Formula & Space group & Functional & Energy of mixing ΔE_mix (reference states: Sn₃Ge₄ and Si₃Ge₄, both in space group C2/m) [meV atom⁻¹] \\
\hline
Sn3Si3Ge8 & Cm & PBEsol & 24.48 \\
monoclinic SnSi₅Ge₈ & Cm & PBEsol & 15.91 \\